With PBE+D3(BJ), we obtain for a 2D sheet of GaS (space group P63mc, no. 186) (layer count 3) a cleavage energy of 0.3 J/m².

Calculations on a 2D sheet of ordered InSe0.5S0.5 (space group R3m, no. 160) (1L) with PET-MAD-S 1.6+D3(BJ) (machine-learned potential) yield a cleavage energy of 0.3 J/m².

With PBE+D3(BJ), we obtain for a 2D sheet of ordered WS0.5Se1.5 (space group P21/m, no. 11) (layer count 2) a cleavage energy of 0.6 J/m².

Calculations on a 2D sheet of ordered GeS0.5Se0.5 (space group Pmc21, no. 26) (layer count 3) with optB86b-vdW (remark: doubtful: it includes the strain energy of another functional's geometry) yield a cleavage energy of 0.6 J/m².

Calculations on a sheet of HfTe5 (space group Cmcm) (1 layer) with DFT-LDA (remark: doubtful) yield a cleavage energy of 0.2 J/m².

Calculations on a 2D sheet of PbSnO2 (space group P4/nmm, no. 129) (1L) with PBE+D3(BJ) yield a cleavage energy of 0.5 J/m².

With PBE+D3(BJ), we obtain for a 2D sheet of Hf2ZrS4Se2 (space group C2/m, no. 12) (layer count 2) a cleavage energy of 0.4 J/m².

Calculations on a 2D sheet of 1T-PtSe2 (space group P-3m1, no. 164) (1L) with optB88-vdW yield a cleavage energy of 0.4 J/m².

With PBEsol+D3, we obtain for a 2D sheet of SnO (space group Pmn21, no. 31) (1L) (remark: doubtful: it relaxed to a cell whose proportions differ from the given one's by over 8%) a cleavage energy of 0.5 J/m².

Calculations on a 2D sheet of SnCuO2 (space group P4mm, no. 99) (layer count 3) with PBE+D3(BJ) yield a cleavage energy of 0.4 J/m².

Calculations on a 2D sheet of Janus SnSSe (1L) with PET-OMat-S+D3(BJ) (machine-learned potential) yield a cleavage energy of 0.3 J/m².

With DFT-LDA, we obtain for a 2D sheet of C (space group R-3m, no. 166) (1L) a cleavage energy of 0.1 J/m².

With MACE-MPA-0+D3(BJ) (machine-learned potential), we obtain for a sheet of 2H-SnS2 (space group P-3m1) (3 layers) a cleavage energy of 0.3 J/m².

Calculations on a sheet of 1T-TiSe2 (space group P-3m1) (5 layers) with PBE+D3(BJ) yield a cleavage energy of 0.6 J/m².

Calculations on a 2D sheet of SbInSeTe2 (space group R3m, no. 160) (layer count 3) with MACE-MPA-0+D3(BJ) (machine-learned potential) yield a cleavage energy of 0.5 J/m².

Calculations on a 2D sheet of Sb2S3 (space group C2/m, no. 12) (1L) with PBE+D3(BJ) yield a cleavage energy of 0.3 J/m².

Calculations on a 2D sheet of ordered AlSe0.5S0.5 (space group R3m, no. 160) (layer count 3) with SevenNet-0+D3(BJ) (machine-learned potential) yield a cleavage energy of 0.3 J/m².

Calculations on a 2D sheet of ordered W0.5Mo0.5SSe (space group Cm, no. 8) (layer count 3) with r²SCAN+D3(BJ) yield a cleavage energy of 0.5 J/m².

Calculations on a 2D sheet of ScSbSe2Te (space group R3m, no. 160) (layer count 3) with MACE-MPA-0+D3(BJ) (machine-learned potential) yield a cleavage energy of 0.6 J/m².

With rev-vdW-DF2, we obtain for a 2D sheet of orthorhombic GeSe (layer count 2) a cleavage energy of 0.5 J/m².

With PBEsol+D3(BJ)-ATM+SOC, we obtain for a 2D sheet of rhombohedral WS2 (1L) a cleavage energy of 0.7 J/m².

Calculations on a 2D sheet of H4SnN2F2 (space group C2/m, no. 12) (layer count 2) with r²SCAN+D3(BJ) yield a cleavage energy of 0.5 J/m².

With r²SCAN+rVV10, we obtain for a 2D sheet of PbSnSe2Te (space group R3m, no. 160) (layer count 2) a cleavage energy of 0.4 J/m².

With PBE+D3(BJ), we obtain for a sheet of Sb4S5Se (space group Cm) (2 layers) a cleavage energy of 0.4 J/m².